Simulation summary

AgPdMgNaSb2 (R3m, no. 160); r²SCAN+rVV10; density 6.29 g/cm³; decomposition energy (negative if stable) 84 meV per atom; cohesive energy 3.09 eV per atom; DOS at EF 0.46 per eV per atom
InNb5HfSb (Pmm2, no. 25); PBEsol; density 9.85 g/cm³; decomposition energy (negative if stable) 70 meV per atom; DOS at EF 1.35 per eV per atom
WBO3 (R-3c, no. 167); r²SCAN; density 8.03 g/cm³; decomposition energy (negative if stable) 326 meV per atom; cohesive energy 6.43 eV per atom
Pt8Y8O27 (C2, no. 5); r²SCAN; density 8.56 g/cm³; decomposition energy (negative if stable) 39 meV per atom; cohesive energy 5.84 eV per atom
Bi2Y2CaTe3 (P4/nmm, no. 129); r²SCAN+rVV10; density 7.04 g/cm³; decomposition energy (negative if stable) 27 meV per atom; cohesive energy 4.30 eV per atom; DOS at EF 0.10 per eV per atom
Ir3La5 (P4/ncc, no. 130); r²SCAN; density 9.72 g/cm³; decomposition energy (negative if stable) -11 meV per atom; cohesive energy 5.86 eV per atom; DOS at EF 0.82 per eV per atom
Bi2TeS2 (R3m); r²SCAN; density 6.76 g/cm³; decomposition energy (negative if stable) 19 meV per atom; cohesive energy 2.91 eV per atom
GaAl3As4 (P-43m); r²SCAN; density 4.09 g/cm³; decomposition energy (negative if stable) 3 meV per atom; cohesive energy 3.72 eV per atom
BiCa2SbO6 (P21/c, no. 14); r²SCAN; density 6.17 g/cm³; decomposition energy (negative if stable) 27 meV per atom; cohesive energy 4.83 eV per atom
LaCu3Sc2O6 (P-62m); r²SCAN; density 5.10 g/cm³; cohesive energy 5.92 eV per atom
TiNbO4 (Pnc2); r²SCAN+U; density 5.01 g/cm³; decomposition energy (negative if stable) -10 meV per atom
Ga12Zn5O2N14 (Pm, no. 6); r²SCAN; density 5.76 g/cm³; decomposition energy (negative if stable) 31 meV per atom; cohesive energy 4.11 eV per atom
NaLaSn2(P2S6)2 (P1); r²SCAN; density 3.22 g/cm³; decomposition energy (negative if stable) 8 meV per atom; cohesive energy 3.80 eV per atom
BaSeO3 (R3c, no. 161); r²SCAN; density 5.37 g/cm³; cohesive energy 4.60 eV per atom
orthorhombic ZnSiN2 (Pna21); r²SCAN; density 4.91 g/cm³; decomposition energy (negative if stable) -207 meV per atom; cohesive energy 4.88 eV per atom
MoCr3O6 (R3, no. 146); r²SCAN; density 5.72 g/cm³; decomposition energy (negative if stable) 56 meV per atom; cohesive energy 5.56 eV per atom
HfO4Se (Pnma, no. 62); r²SCAN+D4; density 6.08 g/cm³
KNaTiCl6 (P21); r²SCAN+U+rVV10; density 2.41 g/cm³; decomposition energy (negative if stable) 11 meV per atom
Pt3Te2 (C2/m, no. 12); r²SCAN+D4; density 12.72 g/cm³; decomposition energy (negative if stable) 70 meV per atom; DOS at EF 0.40 per eV per atom
Fe5TiO9 (P3c1); r²SCAN; density 5.17 g/cm³; decomposition energy (negative if stable) 24 meV per atom; cohesive energy 5.54 eV per atom; DOS at EF 0.41 per eV per atom
AuNi2AgCs4O8 (Cm, no. 8); r²SCAN+U; density 4.83 g/cm³; decomposition energy (negative if stable) 22 meV per atom
SnBiTe (P-3m1, no. 164); r²SCAN; density 7.65 g/cm³; decomposition energy (negative if stable) 88 meV per atom; cohesive energy 2.69 eV per atom; DOS at EF 0.04 per eV per atom
AlBeB6 (Cmce, no. 64); r²SCAN; density 2.48 g/cm³; cohesive energy 5.43 eV per atom; DOS at EF 0.062 per eV per atom
Mo2SiAs (P-6m2); r²SCAN; density 7.92 g/cm³; decomposition energy (negative if stable) 88 meV per atom; cohesive energy 4.97 eV per atom; DOS at EF 0.50 per eV per atom
Al2SiO5 (I41/amd, no. 141); r²SCAN; density 3.38 g/cm³; decomposition energy (negative if stable) 17 meV per atom; cohesive energy 6.45 eV per atom; vs measured: Al2SiO5 (β): density = 3.25 g/cm³
Sn24In5Sb5 (F-43m, no. 216); r²SCAN; density 4.85 g/cm³; decomposition energy (negative if stable) 94 meV per atom; cohesive energy 3.01 eV per atom
MnMgB4 (Pbam, no. 55); r²SCAN; density 3.90 g/cm³; decomposition energy (negative if stable) -5 meV per atom; cohesive energy 5.25 eV per atom; DOS at EF 0.11 per eV per atom
SrAl2O7B2 (R-3c, no. 167); r²SCAN; density 2.73 g/cm³; decomposition energy (negative if stable) 22 meV per atom; cohesive energy 6.50 eV per atom
ZnAlAsSe (P3m1); r²SCAN+rVV10; density 4.52 g/cm³; decomposition energy (negative if stable) 12 meV per atom; cohesive energy 3.50 eV per atom
InAsSe3 (C2/m, no. 12); r²SCAN+rVV10; density 5.68 g/cm³; decomposition energy (negative if stable) 9 meV per atom; cohesive energy 3.16 eV per atom
Re3Pb3O11 (Pn-3, no. 201); r²SCAN; density 10.22 g/cm³; decomposition energy (negative if stable) 85 meV per atom; cohesive energy 5.18 eV per atom; DOS at EF 0.37 per eV per atom
UPb6O12 (R3, no. 146); r²SCAN; density 9.32 g/cm³; decomposition energy (negative if stable) 79 meV per atom; cohesive energy 4.47 eV per atom